DFT results

* rhombohedral BFO, element: Fe: PBEsol+U+V average linear-response Hubbard U 6.20 eV, mean linear-response V (metal–ligand) 0.98 eV, d-state share of the valence band edge calculated with PBEsol+U+V 4 %